cubic Sr2CaWO6, conduction-band electrons by HSE06 + spin-orbit coupling => max. power factor/τ (T = 300 K) 30 ×10¹⁰ W/(m K² s), max. power factor/τ (T = 600 K) 61 ×10¹⁰ W/(m K² s), max. power factor/τ (T = 900 K) 81 ×10¹⁰ W/(m K² s)
ZnSnSbP in Cc, electrons by r2SCAN + spin-orbit coupling (remark: The undoped crystal's own electrons and holes change the coefficient by 10 μV/K or more up to 10¹⁸ per cm³ at 900 K, and the second set's often at heavier doping and lower temperature too. Those values hang on the gap, and on giving electrons and holes the same relaxation time. r2SCAN usually makes a gap too narrow. HSE06 gives these bands a gap of 0.91 eV) => max. power factor/τ (T = 300 K) 15 ×10¹⁰ W/(m K² s), max. power factor/τ (T = 600 K) 51 ×10¹⁰ W/(m K² s), max. power factor/τ (T = 900 K) 90 ×10¹⁰ W/(m K² s)
MgAl2SiN4 in I-42m, holes by HSE06 + spin-orbit coupling => max. power factor/τ (T = 300 K) 35 ×10¹⁰ W/(m K² s), max. power factor/τ (T = 600 K) 51 ×10¹⁰ W/(m K² s), max. power factor/τ (T = 900 K) 56 ×10¹⁰ W/(m K² s)
triclinic TaSbF10 in P-1, conduction-band electrons by r2SCAN + spin-orbit coupling => max. power factor/τ (T = 300 K) 4.3 ×10¹⁰ W/(m K² s), max. power factor/τ (T = 600 K) 8.3 ×10¹⁰ W/(m K² s), max. power factor/τ (T = 900 K) 10 ×10¹⁰ W/(m K² s)
tetragonal AgCd2GaTe4 in I-42m, conduction-band electrons by r2SCAN + spin-orbit coupling => peak thermoelectric power factor per relaxation time at 600 K for a thermopower magnitude of 100 μV/K or more 3.0 ×10¹⁰ W/(m K² s), peak thermoelectric power factor per relaxation time at 900 K for a thermopower magnitude of 100 μV/K or more 7.2 ×10¹⁰ W/(m K² s)
tetragonal ordered MgSn0.5Si0.5P2 in I-4, conduction-band electrons by HSE06 + spin-orbit coupling => max. power factor/τ (T = 300 K) 8.0 ×10¹⁰ W/(m K² s), max. power factor/τ (T = 600 K) 30 ×10¹⁰ W/(m K² s), max. power factor/τ (T = 900 K) 57 ×10¹⁰ W/(m K² s)
kiddcreekite Cu6SnWS8, conduction-band electrons by HSE06 + spin-orbit coupling => peak thermoelectric power factor per relaxation time at 300 K for a thermopower magnitude of 100 μV/K or more 2.0 ×10¹⁰ W/(m K² s), peak thermoelectric power factor per relaxation time at 600 K for a thermopower magnitude of 100 μV/K or more 11 ×10¹⁰ W/(m K² s)
rhombohedral InS in R3m, valence-band holes by HSE06 + spin-orbit coupling => max. power factor/τ (T = 300 K) 6.6 ×10¹⁰ W/(m K² s), max. power factor/τ (T = 600 K) 16 ×10¹⁰ W/(m K² s), max. power factor/τ (T = 900 K) 26 ×10¹⁰ W/(m K² s)
monoclinic La2P3N7 in C2/c, conduction-band electrons by r2SCAN + spin-orbit coupling => max. power factor/τ (T = 300 K) 9.1 ×10¹⁰ W/(m K² s), max. power factor/τ (T = 600 K) 18 ×10¹⁰ W/(m K² s), max. power factor/τ (T = 900 K) 22 ×10¹⁰ W/(m K² s)
Ba4SrO5 in I4/m, holes by HSE06 + spin-orbit coupling => peak thermoelectric power factor per relaxation time at 300 K for a thermopower magnitude of 100 μV/K or more 20 ×10¹⁰ W/(m K² s)
monoclinic ordered GeTe0.5S0.5 in P2_1/m, valence-band holes by HSE06 + spin-orbit coupling => max. power factor/τ (T = 300 K) 45 ×10¹⁰ W/(m K² s), max. power factor/τ (T = 600 K) 100 ×10¹⁰ W/(m K² s), max. power factor/τ (T = 900 K) 140 ×10¹⁰ W/(m K² s)
monoclinic AgPSe3F6 in C2/m, valence-band holes by r2SCAN + spin-orbit coupling => max. power factor/τ (T = 300 K) 7.1 ×10¹⁰ W/(m K² s), max. power factor/τ (T = 600 K) 18 ×10¹⁰ W/(m K² s), max. power factor/τ (T = 900 K) 24 ×10¹⁰ W/(m K² s)